r²SCAN+rVV10 run on Ru(0001)-(2×2) with 0.25 ML of O in hcp sites, surface Ru atom (bonded to O and 9 Ru, and to Zn of the adsorbate; 1.1 Å below the adsorbate-free surface's top heavy atom; one of 3 alike) beside reacted ZnMe2 (split into CH3Zn (on Ru) and CH3 (on Ru)), coverage = 0.99/nm2 (remark: other products may be lower) finished: bond length Ru-O = 2.01 Å, shortest bond length Ru-Ru = 2.57 Å, longest bond length Ru-Ru = 2.85 Å, bond length Ru-Zn (to the adsorbate) = 2.68 Å